Calculated properties

Sc2SeTe2 (R3m) by r2SCAN+rVV10 => me* 0.55 m₀
PtGeS (Pca2_1, no. 29) by mBJ => me* 0.26 m₀
TiGeO4 (Cmmm, no. 65), same cell size and shape as ZrGeO4 by LDA => me* 0.42 m₀
InAlPAs (P3m1, no. 156), uniaxial strain ε = -1.5% along [1-100] by PBEsol => me* 0.09 m₀
Sr4Sb2S (I4/mmm, no. 139) by LDA => me* 0.27 m₀
RbLiMoO4 (P31c, no. 159) by PBEsol (remark: doubtful) => me* 4.47 m₀
Sn6H12N3OP (R3m) by rVV10 => me* 0.97 m₀
K2AuCuSe2 (C2/m, no. 12), biaxial ε∥ = +0.75%, (010) plane by PBEsol => me* 0.33 m₀
MgCdS2 (Amm2) by r2SCAN-L => me* 0.25 m₀
Mg4ZnSe5 (R3m) by vdW-DF2 => me* 0.17 m₀
CaMgYTaO6 (F-43m, no. 216) by PBEsol (remark: doubtful: two programs disagree under PBEsol) => me* 0.91 m₀
Pb4GaTaO8 (Cmmm, no. 65) by HSE06 => me* 0.36 m₀